First-principles data

Calculations on rubidium auride [#221] with r²SCAN yield an electron Fröhlich coupling constant of 1.29, an electron polaron binding energy of 15 meV, an effective mass of the electron polaron of 0.34 m₀, a hole polaron coupling constant (Froehlich alpha) of 1.01, a hole polaron binding energy of 11 meV and an effective mass of the hole polaron of 0.22 m₀.

With r²SCAN, we obtain for LiAuS [#70] an electron Fröhlich coupling constant of 0.553, an electron polaron binding energy of 21 meV, an effective mass of the electron polaron of 0.25 m₀, a hole polaron coupling constant (Froehlich alpha) of 1.06, a hole polaron binding energy of 41 meV and an average longitudinal optical (LO) phonon energy of 38 meV.

With r2SCAN+rVV10 and r2SCAN, we obtain for Cr₂TiO₈ [#15] an electron Fröhlich coupling constant of 5.40, an electron polaron binding energy of 378 meV and an average longitudinal optical (LO) phonon energy of 65 meV.

Calculations on BaCa₂MgSi₂O₈ [#147] with r²SCAN yield an electron Fröhlich coupling constant of 2.52, an electron polaron binding energy of 150 meV, an effective mass of the electron polaron of 0.71 m₀, a hole polaron coupling constant (Froehlich alpha) of 9.50 and an average longitudinal optical (LO) phonon energy of 57 meV.